{"formula": "tetragonal hafnium(IV) oxide (HfO2)", "sg": "P42/nmc, no. 137", "case": "(100) surface plane, d_slab = 5.4 Å", "experimental value": "bulk HfO2 (amorphous): band gap = 5.7 eV (electron energy loss spectroscopy)", "xc": "LDA", "calculated band gap [eV]": 2.6}
{"formula": "Ga3TeSe2", "case": "sheet", "xc": "HSE", "calculated band gap [eV]": 2.4}
{"formula": "rhombohedral ZnCdTiSnO6", "sg": "R3, no. 146", "xc": "mBJ", "hole mass (harmonic mean over directions) [m_e]": 1.661}
{"formula": "rhombohedral In2GaAlAs4", "sg": "R3m, no. 160", "case": "neutral vacancy on the arsenic sublattice (V_As) (next to 1 Ga and 3 In), pure-element reservoirs, 32-atom supercell", "xc": "LDA", "remark": "doubtful", "formation energy [eV]": 2.3}
{"formula": "tetragonal Hf3ZrO8", "sg": "P-4m2, no. 115", "xc": "r²SCAN", "lattice constant a [Å]": 3.583, "lattice constant c [Å]": 10.42}
{"formula": "Ge2PBr", "case": "freestanding sheet, biaxial strain ε_∥ = +2%", "xc": "GGA-PBEsol", "electron affinity [eV]": 4.5}
{"formula": "SiO2", "sg": "I41/amd", "case": "(100) surface, 5.3 Å film", "experimental value": "SiO2 (amorphous): ionisation energy = 9.4 eV", "xc": "GGA-PBE", "ionization energy [eV]": 6.9}
{"formula": "tetragonal CuSnO2", "sg": "P4mm, no. 99", "case": "freestanding sheet, thickness of 4 layers", "xc": "PBE+U+D3(BJ)", "work function [eV]": 5.1}
{"formula": "orthorhombic CdHgSSe", "sg": "Pmm2, no. 25", "case": "neutral vacancy on the sulfur sublattice (V_S), pure-element reservoirs, 32-atom supercell", "xc": "r²SCAN", "remark": "doubtful: it includes the strain energy of another functional's geometry", "formation energy [eV]": 1.9}
{"formula": "RuCoAl", "sg": "Cmcm", "case": "(001) surface, 4.2 Å film", "xc": "GGA-PBEsol", "magnetic moment [μB per atom]": 0.8}
{"formula": "MnAl2O4 spinel", "sg": "Fd-3m", "experimental value": "ordered moment = 3.3 μB (spinel, for Mn, neutron diffraction)", "xc": "LDA", "largest spin moment on one atom [μB]": 4.678}
{"formula": "Hf2Ag", "sg": "I4/mmm", "xc": "r²SCAN", "density of states within about 0.4 eV of the Fermi level [states/eV per atom]": 0.417}